{"formula": "Ta2N", "sg": "P-31m", "case": "vacancy-assisted silver migration, substituting for Ta, as a complex with a vacant Ta site", "xc": "DFT (r2SCAN)", "net atomic charge of Ag from Bader analysis, lowest-energy state [e]": -0.18, "μ(Ag) in the lowest-energy state [μ_B]": 0.0, "defect-induced volume change upon relaxation, lowest-energy state [Å3]": -2.3, "d_min(Ag-N) in the lowest-energy configuration [angstrom]": 2.34, "d_min(Ag-Ta) in the lowest-energy configuration [angstrom]": 2.78}